SrPb2Br5Cl (space group No. 8) was studied in DFT (PBEsol), where its volume per atom equals 33.5 Å3/atom.
Within DFT (PBEsol), Ga7PAs6 (space group R3m) is found to have a volume per atom of 22.3 Å3/atom.